Calculated properties

Formula, Symmetry, Case, Theory, Remark, Result, experiment
Hf2Au3, I4/mmm, -, r²SCAN, -, unit cell dimension a 3.494 Å; unit-cell edge length c 15.41 Å; calculated density 16.73 g cm⁻³; average nearest-neighbor distance 2.876 Å; minimum atomic pair distance r_min 2.852 Å, -
Cd8SSe3Te4, P3m1, "substitutional phosphorus on the selenium site (P_Se) (site 2 of 3), on 1 of 9 sublattice sites", MACE-MPA-0 (machine-learned potential), -, ΔE_sub 1.30 eV, -
Na3NbSe4, I-43m, "(001) surface plane, d_slab = 7.4 Å", HSE06, -, calculated lowest direct bandgap 2.602 eV, -
BeZn2Hg2Te5, Pm, -, GGA-PBEsol, doubtful: two programs disagree under PBEsol, extinction coefficient k at 589 nm 1.209, -
ditin trioxide (Sn2O3), R-3, -, sX-LDA, -, calculated bandgap 2.78 eV, -
Ru5GeSi4, P4/mmm, "(110) surface plane, d_slab = 4.1 Å", PET-OMAD-S (machine-learned potential), -, surface formation energy 1.81 J m-2, -
Gd2S3-type yttrium sesquioxide, -, "(001) surface plane, d_slab = 12.8 Å", HSE06, -, calculated lowest direct bandgap 3.942 eV, bulk Y2O3 (Ia-3): band gap 5.6 eV (approximate value)
H2MnAsO5, C2/c, "neutral arsenic vacancy (V_As), periodic cell with 36 atoms", RS-DDH, not the ground state; doubtful, calculated largest E_g near the Fermi energy 3.203 eV; calculated electronic gap between occupied and empty levels 3.203 eV; net spin magnetic moment per cell 11 μB; maximum atom-resolved spin moment 3.169 μB, -
MgCu2O4, Imma, "N substituting for O (next to 2 Cu and 2 Mg), 6.25% N", GGA-PBEsol, -, unit cell dimension a 5.824 Å; cell length b 5.862 Å; unit-cell edge length c 8.212 Å; average bond length at the dopant site (4 nearest neighbors) 2.005 Å; atomic volume change ΔΩ/Ω_0 0.576 %, -
V6WSi, Pm-3, "neutral vanadium vacancy (Vac_V), periodic cell with 32 atoms", HSE06, -, DOS near E_F (about ±0.4 eV) 0.664 states/eV per atom, -
CsRbCa2As2, P4mm, -, r2SCAN-L, -, median optical transition energy E_med 3.916 eV, -
Ga2TeSe, P-6m2, "substitutional antimony on the tellurium site (Sb_Te), on 1 of 8 sublattice sites", r2SCAN+D3(BJ), -, ΔE_sub 1.36 eV, -